Calculated properties

Within r²SCAN, an O atom (neighbours Ga at 1.82 Å (which has 4 O), Zn at 1.93 Å (4 O), In at 2.17 Å (4 O); 3.04 Å from the defect) at an O vacancy holding one H (charge 0; as H on metal; the missing O was bonded to 1 In and 2 Zn; nearest metals Zn at 1.7 Å, Zn at 2.0 Å, In at 2.3 Å, Zn at 3.0 Å and Zn at 3.1 Å) in amorphous phase of In-Ga-Zn-O with 1:1:2 cation stoichiometry (remark: not checked against measurements; a learned potential made the glass; this form is never the stable one in HSE06) is found to have a Fermi contact coupling A_iso of ¹⁷O of -95.0 MHz, a principal ¹⁷O hyperfine coupling constant of smallest magnitude of -74.0 MHz, a ¹⁷O hyperfine tensor eigenvalue of second-largest magnitude of -75.0 MHz and a principal ¹⁷O HFCC (largest in magnitude) of -137 MHz.
Within ωB97M-V//r2SCAN+rVV10, the reaction Cd* + 2 F* + CO(g) → Cd vacancy + CdF2(CO)(g) at a top Cd atom (originally bonded to 7 F) on CdF2 surface with (111) orientation (1.50 nm² cell) (remark: not checked against measurements) is found to have a ΔE_overall per atom removed of 4.52 eV.
The reaction O-Cu(dmap)* + H2O → O-Cu(OH)* + Hdmap (co-reactant's ligand exchange; following O-H* + Cu(dmap)2 → O-Cu(dmap)* + Hdmap; the grafted Cu is bonded to one O and one OH of the surface; dmap = 1-dimethylamino-2-propoxo) on α-cristobalite SiO2(101) with 4.9 single silanols per nm² (1.63 nm² cell) was studied in RPBE//r2SCAN+rVV10 (remark: r2SCAN+rVV10 missed its lab check on barriers; the reference surface relaxed to a lower form), where its activation barrier from the adsorbed state equals 0.90 eV, its energy of the transition state above the separated reactants equals 0.52 eV, its reverse barrier height with respect to the products in their adsorbed state equals 0.48 eV and its energetic span δE, max(Ej − Ei) with state j after state i, desorption included equals 0.96 eV.
H3PO4-induced splitting of Si(OH)2F-OSi(OH)3 (SiO2 model cluster) at its Si–O bond under aqueous conditions (1 further explicit water, etchant at 1 mol/L, associative path) was studied in LC-ωPBE-D3(BJ)/SMD//B3LYP-D4 (remark: this method missed its lab check), where its activation free energy at 25 °C (largest rise from the reactants or any earlier minimum) equals 53.8 kJ/mol and its log10 of the Eyring rate constant per bond (s⁻¹) at 25 °C and 1 M etchant equals 3.4.
Within DD-RSH-CAM, a Pb dopant on a Mg site (Pb_Mg) in normal spinel MgAl2O4 (remark: a further charge may be stable) is found to have a highest stable charge q of 2 e and a lowest stable defect charge state of 0.00 e.
gaseous Fe(CO)3(PH3) (name: tricarbonyl(phosphine)iron) was studied in binary-encounter-Bethe (BEB) theory on G0W0 levels//ωB97X-D3(BJ) (remark: not checked against measurements; a ground state's spin is unsure), where its total electron-impact ionization cross section at 50 eV equals 16.5 Å², its total electron-impact ionization cross section at 70 eV equals 18.1 Å², its total electron-impact ionization cross section at 100 eV equals 18.3 Å², its total electron-impact ionization cross section at 200 eV equals 15.6 Å², its total electron-impact ionization cross section at 500 eV equals 9.82 Å² and its total electron-impact ionization cross section at 1000 eV equals 6.14 Å².
The reaction NH2* + MeOH → OMe* + NH3 (surface group's replacement) on amorphous Si2N2O with 1.7 NH2, 3.4 OH and 3.4 NH per nm² (1.18 nm² cell) was studied in r2SCAN+rVV10 (remark: its edge-sharing tetrahedra may be unusually reactive; one patch of a glass that a learned potential made), where its theoretical gap between the highest occupied and lowest unoccupied levels of the reacted thin slab (surface states included, any gaseous product removed) equals 4.46 eV.
Ce on B's site in Al7BN8 in Cm (an ordered alloy) was studied in r2SCAN with HSE06 band edges (remark: not converged with the cell's size; less sure for a partly filled d or f shell; a charge may not be stable; the carriers may be the host's own; the host's gap may be too narrow; not checked against measurements), where its (0/-2) charge transition level above the VBM equals 4.88 eV and its (0/-2) charge transition level below the CBM equals 0.21 eV.